Simulation summary

formula & space group & case & theory & remark & result \\
\hline
a-InGaZnO4:O_i & - & at a site where it rests at charge 0 as a peroxide ion, with O bonded to Ga at 1.87 Å, Zn at 2.24 Å, and O bonded to Zn at 2.02 Å, Zn at 2.17 Å, In at 2.31 Å, Fermi level at the conduction band minimum, against ½O2 & HISS & a learned potential made the glass; not checked against measurements, and a related check on crystals missed; a single hole may be bound too weakly; one site in one model & formation energy in charge state -1 -0.01 eV \\
amorphous In-Ga-Zn oxide (In:Ga:Zn = 1:3:2) & - & Ga atom (bonded to 4 O; 2.61 Å from the defect) at interstitial H (charge -1; as H on metal; nearest metals Ga at 1.8 Å, In at 2.1 Å, Ga at 2.5 Å, Zn at 2.6 Å and Ga at 2.6 Å) & r2SCAN & such values missed their lab check; a learned potential made the glass; usually not the lowest form at this charge; the sign means little, as η is near 1 & gallium-71 quadrupolar coupling C_Q 12.4 MHz; quadrupolar asymmetry 0.97 \\
pre-reaction complex of the gas-phase addition MoOCl3 + N2H4 → Mo(NH2NH)(OH)Cl3 & - & 2S+1 = 2 & PBE0-D3(BJ)//ωB97X-D3(BJ) & not checked against measurements & H − H(separated reactants) at 298 K -137.6 kJ/mol \\
Hf1 O4 Zr1 & Pc & complex of substitutional Y on the Hf site and substitutional Al on the Hf site (Y_Hf–Al_Hf), polar orthorhombic phase, Hf and Zr in alternate (001) planes, charge -1, spin 1/2, about C1 symmetry, nucleus: O with 1 Zr at 2.06 Å, 1 Hf at 2.10 Å and 1 Y at 2.14 Å, 2.92 Å from the atom with the most spin & HSE06 & this charge is never the stable one & atomic p spin population ρp (PAW sphere) 0.017 electrons \\
amorphous W36Si14N50 with one added Ta atom & - & geometry-optimized from the largest cavities, site average & r2SCAN & a learned potential made the glass & QB(Ta) at the TS of the lowest-Ea hop 1.99 e; Ta Bader volume in the transition state for the lowest-barrier migration hop 13.5 Å³; local moment on the Ta atom at the top of the lowest migration barrier 0 Bohr magnetons; Ta nearest-neighbor distance in the transition state of the easiest hop 1.97 Å \\
Hf/C co-substituted B1-Al0.67Sc0.33N (Hf on 2.08% of cation sites, C on 2.08% of anion sites) & - & zero external stress, random alloy modelled by one Al31Sc16HfCN47 SQS & PBEsol & the same calculation in HSE06 missed its lab check & calculated energy gap (counting any defect levels) 0.92 eV \\
reaction of SiH2I2 with (CH3)3CNH2 to form SiH2INHC(CH3)3 and HI in the gas phase & - & - & transition-state theory with Eckart tunneling on r2SCAN-D4//ωB97X-D3(BJ) & the same calculation in ωB97M-V missed its lab check on rates & common logarithm of the high-pressure limiting rate coefficient in cm³ molecule⁻¹ s⁻¹ at 100 °C -13.9; common logarithm of the high-pressure limiting rate coefficient in cm³ molecule⁻¹ s⁻¹ at 200 °C -14.3; common logarithm of the high-pressure limiting rate coefficient in cm³ molecule⁻¹ s⁻¹ at 300 °C -14.4; common logarithm of the high-pressure limiting rate coefficient in cm³ molecule⁻¹ s⁻¹ at 400 °C -14.6 \\
m-HfO2(-111) surface with mixed hydroxylation, 2.3 bridging and 2.3 terminal OH per nm² & - & reaction O-Ta(NtBu)(NEt2)2* + H2O → O-Ta(NtBu)(NEt2)(OH)* + HNEt2 (co-reactant's ligand exchange; following O-H* + Ta(NtBu)(NEt2)3 → O-Ta(NtBu)(NEt2)2* + HNEt2; the grafted Ta is bonded to two O of the surface), surface cell area 1.31 nm² & transition-state theory on RPBE//r2SCAN+rVV10 & r2SCAN+rVV10 missed its lab check on barriers; a higher saddle may lie on the way; the barrier may be largely the molecule's release from another site & log10 of the rate in s⁻¹ per unoccupied site for gas-phase reactant at 1 Torr crossing the barrier at 200 °C -0.9; log10 of the rate in s⁻¹ per unoccupied site for gas-phase reactant at 1 Torr crossing the barrier at 300 °C -0.5; log10 of the rate in s⁻¹ per unoccupied site for gas-phase reactant at 1 Torr crossing the barrier at 400 °C -0.1; log10 of the rate constant in s⁻¹ from the adsorbed state at 100 °C 4.1; log10 of the rate constant in s⁻¹ from the adsorbed state at 200 °C 5.9; log10 of the rate constant in s⁻¹ from the adsorbed state at 300 °C 7.1 \\
perovskite BaTiO3:Na,Nb (4 Na_Ba + 4 Nb_Ti per 8 f.u.) & - & one SQS cell, zero stress, Cc symmetry & r2SCAN+rVV10 & not checked against measurements & mean distance between barium and its coordinating neighbours 2.812 Å; shortest Ba–ligand distance 2.727 Å; effective coordination number (ECoN) of Ba 11.9; maximum Ba displacement from the ideal position 0.11 Å; mean distance between sodium and its coordinating neighbours 2.707 Å; shortest Na–ligand distance 2.437 Å \\
aqueous-phase HF2⁻ attack cleaving the Ta–N linkage of the TaO(OH)2-NHTaO(OH)2 cluster representing an oxidized tantalum nitride surface & - & extra explicit waters: 3, etchant: 1 M, path: new group binds to the metal first & ωB97M-V/SMD//B3LYP-D4 & this method missed its lab check; includes the metal's uptake of water; the metal may hold too few waters; forms with a further bridge, which can be much lower, were left out & G_rel of the product complex (25 °C, reference: infinitely separated reactants) -244.9 kJ/mol \\
the aqueous oxidation of the Si-Si bond of SiH-Si at a corner of a ten-atom cage cut from silicon and capped with H, as on a (111) face (a cluster model of silicon) by H2O2 with HF & - & 3 further explicit waters, etchant at 1 mol/L, its parts already together, one-step oxidation & r2SCAN-D4/SMD//B3LYP-D4 & this method missed its lab check & ΔG(separated reactants → reactant complex) at 25 °C 28.1 kJ/mol; GTS − G_reactants (separated reactants) for making 2 Si-O bonds, breaking Si-Si and O-O and transferring 4 H, at 25 °C 84.3 kJ/mol; G_rel of the product complex (25 °C, reference: infinitely separated reactants) -434.1 kJ/mol \\
hexagonal La2O3 & - & substitutional Ti on the La site (Ti_La), spin state with total moment 0 μB for defect charge +1 and 1 μB for defect charge 0 & HISS & the host also self-traps holes; such barriers missed their lab check, and real ones can be far lower & hole capture barrier Eb (classical, CCD, initial charge state q = 0) 1.27 eV; Marcus hole-capture barrier, q = 0 1.07 eV \\
amorphous indium gallium oxide with an atomic In:Ga ratio of 2:1 & - & Ga atom (bonded to 5 O at 1.87 to 2.04 Å), no defects, quench #6 & r2SCAN with semicore states & such values missed their lab check; a learned potential made the glass & gallium-71 quadrupolar coupling C_Q 10.0 MHz \\
amorphous indium gallium oxide with an atomic In:Ga ratio of 3:1 & - & O atom (bonded to 2 In and 2 Ga at 1.82 to 2.38 Å), no defects, quench #8 & LAK on r2SCAN geometries & such values missed their lab check; a learned potential made the glass & ¹⁷O QCC (C_Q) 3.47 MHz \\
bixbyite Y2O3 & - & complex of substitutional Si on the Y site and substitutional Ge on the Y site (Si_Y–Ge_Y), charge -2, C1 symmetry, local vibrational mode: the 3rd highest of 3, mainly a stretch of O-Si & RPBE at r2SCAN's lattice & its lab check passed, but had no case like this & vibrational frequency in the harmonic approximation 685 cm-1 \\
Ta(110) with 0.8 F per nm² on its terrace & - & etch step *TaF3 + *F → TaF4(g) (the Ta is an adatom, and takes F from the terrace), 1.23 nm² cell & r2SCAN+rVV10 & not checked against measurements; its electronic state is in doubt & reaction energy with the products still adsorbed -0.25 eV \\
P1 Ta1 & I41md & free-standing (001) nanofilm (thickness 1.14 nm), 8 atomic planes, different top and bottom terminations (top: Ta), ordered array of 9 F adatoms per nm² on the upper surface, at 300 K, current flow in the poorer-conducting in-plane ⟨100⟩ direction & RPBE on rescaled r2SCAN geometries & not checked against measurements & Sharvin conductance per unit width 3.30 G₀/nm; ballistic conductance per unit area 0.222 ×10¹⁵ S/m²; ratio of ballistic conductance per cross-sectional area to that of the bulk 4.41; bulk-normalized conductivity (CRTA, same τ as bulk) 2.83 \\
the reaction HCOOH* → HCOO* + H* on Ru(10-15) precovered with 1.8 acac per nm² & - & 1.69 nm² cell, acac: acetylacetonate & RPBE//rev-vdW-DF2 & the barrier may be far too high, as the path may not begin at the reactant's lowest pose & forward activation barrier from the adsorbed reactant 0.24 eV; reverse Ea relative to isolated adsorbed products 1.57 eV \\
HCl-covered 4H-SiC(11-20) (11.2 HCl per nm², starting from the bare surface) & - & surface unit cell of 1.07 nm² & r2SCAN+rVV10 & a rebuilt layer, which a real surface needn't reach & avg. Bader partial charge, added Cl on 1 Si -0.77 e; mean Cl-Si bond distance for added Cl coordinated to 1 Si 2.059 Å \\
amorphous indium gallium oxide with an atomic In:Ga ratio of 1:1 & - & In atom (bonded to 5 O; 3.56 Å from the defect) at an O vacancy (charge +2; the missing O was bonded to 3 In and 1 Ga; nearest metals In at 2.1 Å, Ga at 2.2 Å, In at 2.3 Å, In at 2.6 Å and Ga at 3.4 Å) & HSE06 on r2SCAN geometries & such values missed their lab check, which had only other elements; a learned potential made the glass & ¹¹⁵In quadrupolar coupling constant C_Q 82 MHz \\
amorphous Ga-Zn oxide (Ga:Zn = 1:5) & - & O atom (bonded to 3 Zn; to 4 Zn without the defect; 3.50 Å from the defect) at an O vacancy (charge +2; the missing O was bonded to 1 Ga and 3 Zn; nearest metals Zn at 2.0 Å, Zn at 2.4 Å, Zn at 2.6 Å, Ga at 2.6 Å and Zn at 3.0 Å) & HSE06 on r2SCAN geometries & such values missed their lab check; a learned potential made the glass & ¹⁷O QCC (C_Q) 4.99 MHz \\
rupture of the Si–N linkage upon H2F3⁻ attack on Si(OH)3–NHSi(OH)3 (a molecular model of silicon nitride) in aqueous media & - & with 3 extra explicit water molecules and 1 M etchant, via an associative route & ωB97M-V/C-PCM//B3LYP-D4 & this method missed its lab check; the change with temperature is unreliable; ωB97M-V's Si-N barriers are far below those from measured etch rates & common logarithm of the transition-state theory (TST) rate per bond per second in 1 molar etchant at 80 °C 5.0 \\
reaction Ir(MeCp)(chd)* → Ir(cyclo[C(CH2)CHCHCHCH])(chd)* + H* on Ir(111) precovered with 5.6 CO per nm² & - & 1.61 nm² cell, chd: 1,3-cyclohexadiene & optB88-vdW//rev-vdW-DF2 & the same calculation in rev-vdW-DF2 missed its lab check on clean surfaces' barriers; any barrier to entering the layer is left out & apparent activation energy relative to the gas-phase reactant -0.39 eV \\
β-Si3N4(0001) functionalized with NH2 at 6.0/nm² and NH at 6.0/nm² & - & band of the skeletal bend at C bonded to three C and Ru (mixed with the C-C stretch of CH2 bonded to two C; antisymmetric Ru-C stretch of CH bonded to two C and Ru; the lower in wavenumber of 2 such; one mode per cell) at the reacting site after the step N-H* + Ru(EtCp)(dmpd) → N-Ru(EtCp)* + Hdmpd (dmpd = 2,4-dimethylpentadienyl), 1.5 nm² supercell & PBEsol & such values missed their lab check in r2SCAN+rVV10; the product may have lower forms & vibrational frequency in the harmonic approximation 585 cm-1 \\